formula; system; functional; ⟨Mg–N⟩ [angstrom]; shortest intermolecular H···H distance [angstrom]; shortest intermolecular carbon–hydrogen contact distance [angstrom]; shortest intermolecular C···C distance [angstrom]
solid Mg(C14H29N2Si)2 (C14H29N2Si has SMILES C[Si](C)(CN1CCCCC1)[N-]C1CCCCC1); molecular crystal, space group P2/c, Z = 4 in the primitive cell; rev-vdW-DF2; 2.117; 2.01; 2.93; 3.73